Simulation summary

At the HSE06 hybrid DFT level, beta-K2SO4-type Cs2SeO4 [Pnma] shows a computed least direct gap of 6.21 eV.
At the r2SCAN, Reuss's bound at 300 K level, DyPt2Ga2 [P4/nmm] shows a Reuss bulk modulus at 300 K by r2SCAN of 138.2 GPa.
At the r2SCAN meta-GGA level, MoPt [P4/mmm] shows a density of 15.90 g/cm³, an energy above competing phases of 65 meV/atom, a cohesive energy of 5.92 eV/atom and a states at Fermi level of 0.56 per eV per atom. As measured, MoPt (phase not stated) has a density of 15.7 g/cm³ (approximate).
At the r2SCAN+rVV10 level, TaNb2Te2 [I4/mmm] shows a spin polarisation of the current, negative for the minority spin of 0.0 %, a root-mean-square Fermi velocity of 5.73 10⁵ m/s, a lowest plasma frequency of any direction of 1.66 eV, a resistivity times mean free path of 17.6 10⁻¹⁶ Ω m², a resistivity times mean free path, along the best axis of 12.6 10⁻¹⁶ Ω m² and a resistivity times mean free path, along the worst axis of 83.7 10⁻¹⁶ Ω m².
At the r2SCAN meta-GGA level, OsPS [P21/c] shows an electronic permittivity of 15.15, a lowest optical vibration at Γ of 148 cm⁻¹ and a highest vibration at Γ, with the longitudinal shift of 513 cm⁻¹.
According to r2SCAN meta-GGA, CuGa3O5 [P-6m2] has a formation energy of -1.76 eV per atom.
According to HSE06+D3, YI3 [R-3] has a computed band gap of 3.47 eV.
At the r2SCAN meta-GGA level, ScZrPdN [Cmcm] shows a formation energy of -1.31 eV per atom.